crystal & space group & functional & atomic volume [Å³ per atom] \\
\hline
BaCaLaBiO$_{6}$ & #134 & DFT-r2SCAN & 15.4 \\